Calculated properties

| Formula | Case | Theory | Remark | Net Ru growth per cycle (100 °C) [atoms/nm²] |
|---|---|---|---|---|
| three-step CpRu(CO)2Et/CH3CH2I/H2 thermal ALD process for Ru on Ru(0001) | doses: 10 Pa for 2 s then 100 Pa for 10 s then 100 Pa for 10 s, with 5 s purges | a mean-field microkinetic model on r2SCAN+rVV10//rev-vdW-DF2 (worse than guessing on published processes) | this model missed its lab check; the model has no sink for the precursor's carbon, so any that stays limits growth; no growth of Ru, with solid C favoured; that may be false, as this functional puts deposition too far uphill; not yet steady | 0.00 |